First-principles data

Formula & Symmetry & Case & Method & Result \\
\hline
WMo$_2$Si$_6$ & C222, no. 21 & +2% uniaxial strain along [100] & PET-MAD-S 1.6 (machine-learned potential) & energy relative to the unstrained structure 5.511 meV per atom; uniaxial tensile stress (negative in compression) 6.470 GPa \\
delafossite PdCoO2 & R-3m & -1.5% uniaxial strain along [1-100] & CHGNet 0.3.0 (machine-learned potential) & energy relative to the unstrained structure 0.680 meV per atom; uniaxial tensile stress (negative in compression) -1.379 GPa \\
SnMgGe$_2$N$_4$ & Cm, no. 8 & +1.2% biaxial strain in the (001) plane & PET-MAD-S 1.6+D3(BJ) (machine-learned potential) & energy relative to the unstrained structure 2.531 meV per atom; ⟨σ$_∥$⟩ (tension positive) 2.494 GPa \\
high quartz (SiO$_2$) & - & +3% uniaxial strain along [0001], other dimensions held & PBEsol & energy relative to the unstrained structure 7.106 meV per atom; uniaxial tensile stress (negative in compression) 5.653 GPa \\